Calculated properties

[r²SCAN] La₂Zr₂O₇ pyrochlore, Sb replacing Zr, 1 in 8: a = 10.83 Å, doped-site bond distance d_avg, averaged over the 6 nearest neighbours = 2.130 Å, relative change in volume per atom = 0.329 %
[r²SCAN] Mo3P [I-42m]: a = 9.798 Å, cell parameter along the c axis = 4.819 Å [measured: a = 9.794, c = 4.827 Å (α-V3S type)]
[r²SCAN] Ta₂O₅ [Cmmm, #65], Pd replacing Ta, 12.5% Pd: a = 3.859 Å, lattice constant b = 12.92 Å, cell parameter along the c axis = 3.848 Å, doped-site bond distance d_avg, averaged over the 6 nearest neighbours = 1.963 Å, relative change in volume per atom = -0.555 %
[r²SCAN+D3(BJ)] ZrTiSnS₆ [P3m1, #156], Sc replacing Ti, 1 in 4: a = 3.615 Å, cell parameter along the c axis = 17.26 Å, doped-site bond distance d_avg, averaged over the 6 nearest neighbours = 2.559 Å, relative change in volume per atom = 0.165 %
[HSE06] NaAlSe₂ [C2/m, #12]: a = 6.465 Å, lattice constant b = 13.71 Å, cell parameter along the c axis = 6.215 Å
[r²SCAN] anti-CdI2-type Ti₂O, N replacing O, 1 in 9: a = 2.960 Å, cell parameter along the c axis = 4.796 Å, doped-site bond distance d_avg, averaged over the 6 nearest neighbours = 2.096 Å, relative change in volume per atom = 0.187 %
[r²SCAN] InAl₂P₂As [P6₃mc, #186]: a = 4.001 Å, cell parameter along the c axis = 19.87 Å
[r²SCAN] Ag2InAlTe4 [I-4], Ga substituting for In, 1 in 5: a = 6.431 Å, cell parameter along the c axis = 12.40 Å, doped-site bond distance d_avg, averaged over the 4 nearest neighbours = 2.655 Å, relative change in volume per atom = -1.012 %